Simulation summary

With PBE0-D3(BJ)//ωB97X-D3(BJ), we obtain for gaseous TiFCl3 (name: trichlorofluorotitanium) a vertical ionisation energy (VIE) of 11.60 eV.

Calculations on a C atom (bonded to 2 H, and to 3 Ru of the surface) of intact adsorbed CH2 on bare Ru(0001) slab (coverage 0.99 × 10¹⁴ cm⁻²) with r2SCAN on r2SCAN+rVV10 geometries yield an initial-state Bader charge of C (no core hole) of -0.52 e, a Bader charge on C in the core-hole state, including the charge of the hole of -1.11 e and a Bader electrons gained by the adsorbate upon core-hole creation (overestimates the charge transfer) of 0.99.

With harmonic transition-state theory on rev-vdW-DF2, we obtain for the dissociation of adsorbed Al(CH₃)₂Cl₂ into adsorbed Al(CH₃)₂Cl and Cl on the Al/Co-terminated CoAl(110) surface (remark: this method missed its lab check on barriers) a log10 of the site-normalized backward rate constant in s⁻¹ at unit coverages, 300 °C of 11.7.

With r2SCAN+rVV10, we obtain for an unsupported (001) nanosheet comprising 6 cationic layers of orthorhombic Pca21-HfO₂ (P along [001], double-sided H₂O adsorption (3 per face) with 1 H⁺ removed at P+ and re-adsorbed at P−, all per 26 Å² cell) (remark: not checked against measurements) an average bond distance in metal layer 1 counting from the positively polarised surface of 2.127 Å, an average bond distance in metal layer 2 counting from the positively polarised surface of 2.133 Å, an average bond distance in metal layer 3 counting from the positively polarised surface of 2.132 Å, an average bond distance in metal layer 4 counting from the positively polarised surface of 2.131 Å, an average bond distance in metal layer 5 counting from the positively polarised surface of 2.132 Å and an average bond distance in metal layer 6 counting from the positively polarised surface of 2.126 Å.